DFT results

formula  space group  system  functional  result
hexagonal MgZnSSe  P6_3mc, #186  pressurized to 2 GPa  DFT (r2SCAN)  lattice parameter a 3.976 Å; c lattice constant 12.88 Å; crystallographic density D_x 3.780 g/cc; average nearest-neighbour interatomic distance 2.372 Å; shortest center-to-vertex distance in the S coordination polyhedron 2.318 Å; longest S–neighbour distance in the first coordination sphere 2.411 Å
monoclinic Cu2Ga2SeTe3  C2, #5  (001) biaxial strain, ε = -2.4%  hybrid DFT (HSE06)  lattice parameter a 12.85 Å; b 5.830 Å; c lattice constant 6.066 Å; crystallographic density D_x 5.926 g/cc; average nearest-neighbour interatomic distance 2.483 Å; shortest center-to-vertex distance in the Te coordination polyhedron 2.556 Å
tetragonal NbRu3Si2  P4/mmm, #123  -  DFT (PBEsol)  lattice parameter a 2.908 Å; c lattice constant 9.446 Å; crystallographic density D_x 9.400 g/cc; average nearest-neighbour interatomic distance 2.532 Å; Nb–neighbour distance averaged over the 12 closest atoms 2.818 Å
cubic SrPd4Ag  F-43m, #216  -  DFT (r2SCAN)  lattice parameter a 7.620 Å; crystallographic density D_x 9.327 g/cc; average nearest-neighbour interatomic distance 2.842 Å; Pd–neighbour distance averaged over the 6 closest atoms 2.694 Å
monoclinic WOBr2I2  C2/m, #12  -  r2SCAN+rVV10  lattice parameter a 13.22 Å; b 3.773 Å; c lattice constant 9.173 Å; crystallographic density D_x 5.999 g/cc; average nearest-neighbour interatomic distance 2.349 Å; angle β between the conventional lattice vectors a and c 132.1 °
B6N5P  Pmm2  -  DFT (r2SCAN)  lattice parameter a 2.668 Å; b 8.091 Å; c lattice constant 3.769 Å; crystallographic density D_x 3.385 g/cc; average nearest-neighbour interatomic distance 1.603 Å
monoclinic La2Fe2Al2C  C2/m, #12  (001) biaxial strain, ε = -0.8%  DFT (r2SCAN)  lattice parameter a 11.24 Å; b 4.139 Å; c lattice constant 7.472 Å; crystallographic density D_x 5.734 g/cc; average nearest-neighbour interatomic distance 2.222 Å; shortest center-to-vertex distance in the Al coordination polyhedron 2.387 Å
tetragonal Sr4Bi2O  I4mm, #107  -  DFT (PBEsol)  lattice parameter a 4.962 Å; c lattice constant 17.52 Å; crystallographic density D_x 6.037 g/cc; average nearest-neighbour interatomic distance 2.877 Å